DFT results

Q: What does DFT-r2SCAN give for the monoclinic Ti₃Sc₂Ge₄(3 0 -2) surface [P2₁/c, no. 14]?
A: The work function φ is 3.85 eV.

Q: What does DFT-r2SCAN give for the hexagonal Al₃Pd₂Sm(11-21) surface [P6/mmm, no. 191]?
A: The work function φ is 4.11 eV.

Task: estimate the DFT-r2SCAN result for the (110) surface of V3O7 [I4/mmm].
Answer: work function φ 5.50 eV

Task: estimate the DFT-r2SCAN result for the tetragonal Ga₃CuLa(1 0 0) surface [I4mm, no. 107].
Answer: work function φ 3.94 eV

Task: estimate the DFT-r2SCAN result for the (10-10) surface of Nb2Mn3Co [P63/mmc].
Answer: work function φ 4.10 eV

Q: What does DFT-r2SCAN give for the (113) surface of TaW7 [P4/mmm]?
A: The work function φ is 4.47 eV.

Q: What does DFT-PBEsol give for the cubic MnTa(2 1 1) surface [Pm-3m, no. 221] (spin polarisation off)?
A: The work function φ is 3.97 eV.

Task: estimate the DFT-r2SCAN result for the (411) surface of Ba3Cu4Sb4 [Immm].
Answer: work function φ 3.33 eV

Q: What does DFT-r2SCAN give for the rhombohedral Pd₉LaBa₂(0001) surface [R-3m, no. 166]?
A: The work function φ is 2.21 eV.

Task: estimate the r2SCAN+rVV10 result for the rhombohedral Al₃NiZr₂(12-32) surface [R-3m, no. 166].
Answer: work function φ 3.97 eV

Q: What does DFT-r2SCAN give for the tetragonal SnAg₃Te₄(1 0 1) surface [I-42m, no. 121]?
A: The work function φ is 4.75 eV.

Q: What does DFT-r2SCAN give for the hexagonal Al₃Zr₄(11-21) surface [P6/mmm, no. 191]?
A: The work function φ is 3.81 eV.

Q: What does DFT-r2SCAN give for the (102) surface of Zr4CuGe [P4/mcc]?
A: The work function φ is 3.49 eV.

Q: What does DFT-r2SCAN give for the orthorhombic CuPd₂La(1 1 0) surface [Pnma, no. 62]?
A: The work function φ is 3.60 eV.

Q: What does DFT-r2SCAN give for the tetragonal AlW(0 0 1) surface [P4/nmm, no. 129]?
A: The work function φ is 3.66 eV.

Q: What does DFT-r2SCAN give for the epsilon-SnCu₃(1 2 1) surface [Pmmn, no. 59]?
A: The work function φ is 4.61 eV.

Q: What does DFT-r2SCAN give for the orthorhombic AlRh₃Mg₂(1 3 1) surface [Cmmm, no. 65]?
A: The work function φ is 4.41 eV.

Q: What does DFT-r2SCAN give for the (100) surface of Hf3As [C2/c]?
A: The work function φ is 3.30 eV.

Q: What does DFT-r2SCAN give for the cubic PdRuNb₆(1 1 0) surface [Pm-3, no. 200]?
A: The work function φ is 3.91 eV.

Task: estimate the DFT-r2SCAN result for the (331) surface of C15 ZrFe2 [Fd-3m].
Answer: work function φ 3.60 eV

Task: estimate the DFT-PBEsol result for the (02-21) surface of La3Pd4 [R-3].
Answer: work function φ 2.78 eV

Q: What does DFT-PBEsol give for the cubic AuTi₃N(1 1 1) surface [Pm-3m, no. 221]?
A: The work function φ is 4.69 eV.

Q: What does DFT-r2SCAN give for the (101) surface of Nb5B6 [Cmmm]?
A: The work function φ is 4.15 eV.

Q: What does DFT-r2SCAN give for the tetragonal Mg₂LaSi₂(1 0 2) surface [P4/mmm, no. 123]?
A: The work function φ is 3.58 eV.

Task: estimate the DFT-r2SCAN result for the (112) surface of LaIn2 [Imma].
Answer: work function φ 3.62 eV

Q: What does DFT-r2SCAN give for the rhombohedral IrSi₆₄(10-11) surface [R-3m, no. 166]?
A: The work function φ is 4.77 eV.

Q: What does DFT-r2SCAN give for the tetragonal Pt₂MnTa(1 0 2) surface [P4/mmm, no. 123]?
A: The work function φ is 4.76 eV.

Q: What does DFT-r2SCAN give for the tetragonal Co₅Sc₆(0 0 1) surface [I4/mmm, no. 139]?
A: The work function φ is 3.42 eV.

Task: estimate the DFT-r2SCAN result for the tetragonal CoMo₄Ta₅(1 1 0) surface [P4/mmm, no. 123].
Answer: work function φ 4.69 eV

Q: What does DFT-r2SCAN give for the cubic AlTi₆Sb(1 1 1) surface [Pm-3, no. 200]?
A: The work function φ is 3.67 eV.

Q: What does DFT-r2SCAN give for the (110) surface of CaMgAl [Imma]?
A: The work function φ is 3.22 eV.

Task: estimate the DFT-r2SCAN result for the (010) surface of TaNi [Cmcm] (no spin).
Answer: work function φ 3.87 eV